First-principles data

DFT-HSE06 gives orthorhombic B1 La1 O3 in #62 a ΔH$_f$ of -3.22 eV per atom.

r2SCAN+rVV10 predicts that orthorhombic Mo1 S1 in #62 has a ΔH$_f$ of -0.73 eV per atom.

DFT-r2SCAN predicts that orthorhombic Ca3 O5 Zn2 in #36 has a ΔH$_f$ of -2.56 eV per atom.

DFT-r2SCAN predicts that LiTiO2 in Pmc21 has a ΔH$_f$ of -2.84 eV per atom.

r2SCAN+rVV10 predicts that orthorhombic Bi1 Co1 Si2 in #59 has a ΔH$_f$ of -0.02 eV per atom.

DFT-r2SCAN predicts that tetragonal O5 Rh1 Ti1 Y1 in #129 has a ΔH$_f$ of -2.48 eV per atom.

r2SCAN+rVV10 gives monoclinic In1 Sb1 Se5 Si1 in #14 a ΔH$_f$ of -0.48 eV per atom.

r2SCAN+rVV10 predicts that triclinic Mo1 O7 Sb1 Y1 in #2 has a ΔH$_f$ of -2.39 eV per atom.

DFT-r2SCAN predicts that orthorhombic Ge2 Si1 Sr2 in #71 has a ΔH$_f$ of -0.29 eV per atom.

DFT-r2SCAN predicts that monoclinic Ca3 Ge1 Hf2 in #11 has a ΔH$_f$ of -0.29 eV per atom.

r2SCAN+U predicts that monoclinic Ge2 Ni1 O5 in #8 has a ΔH$_f$ of -1.72 eV per atom.

r2SCAN+rVV10 predicts that orthorhombic Fe1 Mg1 Ni1 Se4 Sn1 in #47 has a ΔH$_f$ of -0.57 eV per atom.

DFT-r2SCAN gives tetragonal Fe1 Os1 in #129 a ΔH$_f$ of 0.13 eV per atom.

DFT-r2SCAN predicts that orthorhombic Fe1 Li3 N2 in #51 has a ΔH$_f$ of -0.54 eV per atom.

DFT-r2SCAN gives rocksalt FeN a ΔH$_f$ of 0.08 eV per atom.

DFT-r2SCAN gives orthorhombic O2 P2 Sr5 in #65 a ΔH$_f$ of -1.97 eV per atom.

r2SCAN+U predicts that FeTiO3F in P21 has a ΔH$_f$ of -2.70 eV per atom.

DFT-r2SCAN predicts that CaW4As4 in Cmmm (no spin) has a ΔH$_f$ of -0.06 eV per atom.

r2SCAN+rVV10 gives monoclinic O6 Sn2 Ta1 in #15 a ΔH$_f$ of -2.37 eV per atom.

DFT-r2SCAN gives orthorhombic Mg1 Mn1 N2 in #62 a ΔH$_f$ of -0.64 eV per atom.

DFT-r2SCAN predicts that cubic perovskite BaCoO$_3$ has a ΔH$_f$ of -1.86 eV per atom.

r2SCAN+rVV10 predicts that hexagonal Al1 Bi1 Mn1 Sc2 in #194 has a ΔH$_f$ of -0.46 eV per atom.

DFT-r2SCAN predicts that MnAlSi in P4/nmm has a ΔH$_f$ of -0.28 eV per atom.

r2SCAN+rVV10 gives monoclinic Fe3 Se5 Ta1 in #6 a ΔH$_f$ of -0.53 eV per atom.

DFT-r2SCAN predicts that hexagonal Ni1 Si1 V1 in #189 has a ΔH$_f$ of -0.62 eV per atom.

DFT-r2SCAN predicts that monoclinic Ba1 O7 Te2 in #13 has a ΔH$_f$ of -1.58 eV per atom.

DFT-r2SCAN gives tetragonal Cu1 F1 S1 Sr1 in #129 a ΔH$_f$ of -2.31 eV per atom.

DFT-r2SCAN predicts that orthorhombic F1 O9 Se2 Y1 Zr5 in #25 has a ΔH$_f$ of -3.38 eV per atom.

r2SCAN+rVV10 predicts that TbInZrS5 in P21/c has a ΔH$_f$ of -1.66 eV per atom.

r2SCAN+U+rVV10 predicts that monoclinic Ge1 O7 W2 in #5 has a ΔH$_f$ of -2.01 eV per atom.

DFT-r2SCAN predicts that cubic Mo6 N6 Zn1 in #225 has a ΔH$_f$ of -0.33 eV per atom.

r2SCAN+rVV10 gives alpha-PtO2 in P-3m1 a ΔH$_f$ of -0.60 eV per atom. In the lab, PtO2 (phase not stated) shows a formation enthalpy of -133.3 kJ/mol.